Calculated properties

r2SCAN predicts that antiperovskite Mg3SbN has a volume of 16.4 Å3/atom. r2SCAN predicts that MgHgSi2O6 (space group C2/c) has a volume of 11.5 Å3/atom.